First-principles data

Crystal; Space group; Functional; Remark; Result
Y₃Pd₂Zn₄; C2/m; PET-OMAD-S (machine-learned potential); -; "Hill shear modulus 27.29 GPa; VRH-averaged elastic modulus E 73.44 GPa; Hill-averaged Poisson ratio 0.345; isotropic aggregate VP 4.011 km/s; vt (polycrystal) 1.950 km/s; ΘD (elastic) 244.2 K"
Cr₃Ge; Fm-3m; WC; doubtful; magnetization M 0.47 μB per atom